LiIrTe₂ [P3̄m1, trigonal], strained +6.75% in shear between [112̄0] and [11̄00] / DFT-r2SCAN / strain energy 16.72 meV per atom / shear stress 3.590 GPa
ordered Mg₀.₇₅Hg₀.₂₅Se [P4̄3m, cubic], +0.8% (111) biaxial strain / DFT-r2SCAN / strain energy 0.925 meV per atom / mean in-plane stress σ∥ (positive = tensile) 0.701 GPa
ordered CdS₀.₅Se₀.₅ [I4₁/amd, tetragonal], +1.5% (001) biaxial strain / TM / strain energy 3.733 meV per atom / mean in-plane stress σ∥ (positive = tensile) 2.046 GPa
ordered Ta₀.₇₅Nb₀.₂₅CoGe [P4̄3m, cubic], uniaxial [110] strain of -0.5% / rVV10 / strain energy 0.299 meV per atom / uniaxial stress (+ tensile, − compressive) -1.202 GPa
MnAl [Pm3̄m, cubic], -1.6% (110) biaxial strain / DFT-r2SCAN (remark: doubtful) / strain energy 5.971 meV per atom
luzonite-type In₀.₂₅Ga₀.₇₅N, +2% uniaxial deformation along [110], cell otherwise fixed / DFT-r2SCAN / strain energy 4.784 meV per atom / uniaxial stress (+ tensile, − compressive) 6.320 GPa
Cr2MoVN4 [P3m1], +1.6% biaxial strain in the (0001) plane / MACE-MPA-0 (machine-learned potential) / strain energy 7.288 meV per atom / mean in-plane stress σ∥ (positive = tensile) 7.897 GPa
SrSc2O4 [Ama2], +1% biaxial strain in the (010) plane, other dimensions held / rigid-ion Morse (force field) / strain energy 1.258 meV per atom / mean in-plane stress σ∥ (positive = tensile) 1.067 GPa
CuGa₃As₂Te₂ [P4̄m2, tetragonal], (110) in-plane biaxial strain of +1%, no out-of-plane cell relaxation / DFT (LDA) / strain energy 1.990 meV per atom / mean in-plane stress σ∥ (positive = tensile) 1.361 GPa
LiAuH₂ [R3̄m, rhombohedral], uniaxial [0001] strain of +3% / optB88-vdW / strain energy 2.780 meV per atom / uniaxial stress (+ tensile, − compressive) 2.709 GPa
Fr₅CuO₂Te [P4/mmm, tetragonal], -2% (110) biaxial strain / DFT-PBEsol / strain energy 3.244 meV per atom / mean in-plane stress σ∥ (positive = tensile) -0.696 GPa
ZnGa₄P₄S [R3m, rhombohedral], +1% (112̄0) biaxial strain / vdW-DF2 / strain energy 1.742 meV per atom / mean in-plane stress σ∥ (positive = tensile) 1.346 GPa